Computed values

Compound & Space group & Case & measured & Theory & Remark & Result \\
\hline
potassium copper chromium oxide (K₃CuCr₂O₈) & P3̄m1, #164 & - & - & r²SCAN & doubtful & directional harmonic mean hole mass ⟨1/mh*⟩⁻¹ 5.592 m₀ \\
Br₃Cl₃Cs₂Sn₂ & Pmm2, #25 & - & - & MS2 & - & directional harmonic mean hole mass ⟨1/mh*⟩⁻¹ 0.122 m₀ \\
indium gallium aluminum nitride (In₂GaAl₃N₆) & P31m, #157 & uniaxial strain ε = -2.4% along [0001] & - & GGA-PBE & - & directional harmonic mean hole mass ⟨1/mh*⟩⁻¹ 0.537 m₀; strain energy per atom 6.458 meV/atom; applied uniaxial stress (σ > 0 for tension) -6.663 GPa \\
CdZn3O4 & R3m & - & - & optB88-vdW & doubtful: the gap is so narrow that the bands may be inverted & directional harmonic mean hole mass ⟨1/mh*⟩⁻¹ 0.265 m₀ \\
Mo₃S₆Se₂W & Cm, #8 & pressure: 6 GPa & - & TASK & - & directional harmonic mean hole mass ⟨1/mh*⟩⁻¹ 0.544 m₀ \\
lead zirconium titanium oxide (Pb₂ZrTiO₆) & Imm2, #44 & - & - & GGA-PBE & - & directional harmonic mean hole mass ⟨1/mh*⟩⁻¹ 0.553 m₀ \\
AlHO₂ & Pa3̄, #205 & +2.4% [001] uniaxial strain, lateral dimensions fixed & - & SCAN & - & directional harmonic mean hole mass ⟨1/mh*⟩⁻¹ 1.117 m₀; strain energy per atom 4.832 meV/atom; applied uniaxial stress (σ > 0 for tension) 10.49 GPa \\
gallium aluminum antimonide (Ga₇AlSb₈) & Pmm2, #25 & - & - & DFT-LDA & doubtful: the gap is so narrow that the bands may be inverted & directional harmonic mean hole mass ⟨1/mh*⟩⁻¹ 0.043 m₀ \\
Mg3Zn2O5 & R-3m & - & - & SCAN & - & directional harmonic mean hole mass ⟨1/mh*⟩⁻¹ 1.220 m₀ \\
wurtzite GaN & - & uniaxial strain ε = +1% along [112̄0] & unstrained GaN (hexagonal, P63mc): hole mass 0.8 m_e (300 K) & DFT-LDA & - & directional harmonic mean hole mass ⟨1/mh*⟩⁻¹ 0.424 m₀ \\
Cs6OCl4 & R-3c & -1% uniaxial strain along [0001] & - & r²SCAN & doubtful & directional harmonic mean hole mass ⟨1/mh*⟩⁻¹ 5.910 m₀ \\
KLaHf2O6 & Amm2 & - & - & PBE+U & - & directional harmonic mean hole mass ⟨1/mh*⟩⁻¹ 1.335 m₀ \\
rubidium lithium tantalum oxide (RbLiTa₂O₆) & Pmm2, #25 & +2% [100] uniaxial strain, lateral dimensions fixed & - & GGA-PBE & doubtful & directional harmonic mean hole mass ⟨1/mh*⟩⁻¹ 1.969 m₀ \\
cesium niobium oxide (Cs₃NbO₈) & I4̄2m, #121 & - & - & WC & doubtful & directional harmonic mean hole mass ⟨1/mh*⟩⁻¹ 4.776 m₀ \\
GeO₆Si₂ & C222, #21 & uniaxial strain ε = +1.6% along [001] & - & GGA-PBE & doubtful: the differences between the cells may be largely numerical noise or rounding & directional harmonic mean hole mass ⟨1/mh*⟩⁻¹ 2.774 m₀ \\
GeSi₁₀Sn & Cm, #8 & ε_biax = -1.2% in the (010) plane & - & GGA-PBE & - & directional harmonic mean hole mass ⟨1/mh*⟩⁻¹ 0.216 m₀; strain energy per atom 3.863 meV/atom; mean in-plane normal stress in the tension-positive convention -2.294 GPa \\
SSeZn₂ & P3m1, #156 & ε_biax = -0.5% in the (0001) plane & - & r²SCAN & - & directional harmonic mean hole mass ⟨1/mh*⟩⁻¹ 0.378 m₀; strain energy per atom 0.484 meV/atom; mean in-plane normal stress in the tension-positive convention -0.739 GPa \\
Cl₂Li₅PS₄ & Amm2, #38 & ε_biax = +1% in the (001) plane & - & GGA-PBEsol & doubtful & directional harmonic mean hole mass ⟨1/mh*⟩⁻¹ 1.466 m₀ \\
calcium lead hafnium oxide (CaPbHf₂O₆) & P4/mmm, #123 & at the lattice parameters of SrPbHf₂O₆ & - & GGA-PBEsol & doubtful & directional harmonic mean hole mass ⟨1/mh*⟩⁻¹ 1.841 m₀ \\
lutetium tantalum oxide (LuTaO₄) & P4̄m2, #115 & - & - & r²SCAN & - & directional harmonic mean hole mass ⟨1/mh*⟩⁻¹ 1.470 m₀ \\
TiSiC2 & R3m & - & - & AM05 & - & directional harmonic mean hole mass ⟨1/mh*⟩⁻¹ 1.363 m₀ \\
GeHf₂O₈Zr & P2/m, #10 & ε_biax = -1% in the (001) plane & - & r²SCAN & - & directional harmonic mean hole mass ⟨1/mh*⟩⁻¹ 1.941 m₀; strain energy per atom 2.512 meV/atom; mean in-plane normal stress in the tension-positive convention -3.195 GPa \\
NaI & Fm-3m & -1.5% uniaxial strain along [111] & - & PBE+D3 & - & directional harmonic mean hole mass ⟨1/mh*⟩⁻¹ 0.793 m₀; strain energy per atom 0.432 meV/atom; applied uniaxial stress (σ > 0 for tension) -0.279 GPa \\
Ge₂O₈SiSn & C2/m, #12 & ε_biax = +1% in the (001) plane & - & GGA-PBEsol & - & directional harmonic mean hole mass ⟨1/mh*⟩⁻¹ 1.390 m₀; strain energy per atom 2.165 meV/atom; mean in-plane normal stress in the tension-positive convention 3.837 GPa \\
yttrium aluminum gallium nitride (YAlGa₂N₄) & I4̄, #82 & +1.6% [001] uniaxial strain, lateral dimensions fixed & - & optB88-vdW & - & directional harmonic mean hole mass ⟨1/mh*⟩⁻¹ 1.829 m₀ \\
C₅Si₄Sn & I4̄, #82 & - & - & MS2 & - & directional harmonic mean hole mass ⟨1/mh*⟩⁻¹ 0.492 m₀ \\
lutetium selenide (Lu₂Se₃) & R3̄c, #167 & at the lattice parameters of Lu₂S₃ & - & TPSS & doubtful: the result may have an error that comes from the set-up or the analysis & directional harmonic mean hole mass ⟨1/mh*⟩⁻¹ 0.266 m₀ \\
cesium thallium titanium fluoride (CsTlTiF₆) & P3m1, #156 & -3% [112̄0] uniaxial strain, lateral dimensions fixed & - & GGA-PBEsol & doubtful & directional harmonic mean hole mass ⟨1/mh*⟩⁻¹ 2.610 m₀ \\
GaAl2AsSb2 & Pm & +0.75% shear strain between [010] and [100] & - & PW91 & - & directional harmonic mean hole mass ⟨1/mh*⟩⁻¹ 0.260 m₀; strain energy per atom 0.196 meV/atom; stress in shear 0.297 GPa \\
GeS₂Se₂Si & C2, #5 & C2-ordered, unlike-pair fraction 50% & - & rSCAN & - & directional harmonic mean hole mass ⟨1/mh*⟩⁻¹ 0.560 m₀ \\
cesium lead tin bromide (Cs₂PbSnBr₆) & Fm3̄m, #225 & uniaxial strain ε = -0.8% along [001] & - & revTPSS & - & directional harmonic mean hole mass ⟨1/mh*⟩⁻¹ 0.109 m₀ \\
indium sulfide (InS) & - & sheet, uniaxial strain of +1.2% parallel to the shortest primitive vector & - & PBE+D3(BJ)+SOC & doubtful & directional harmonic mean hole mass ⟨1/mh*⟩⁻¹ 4.393 m₀ \\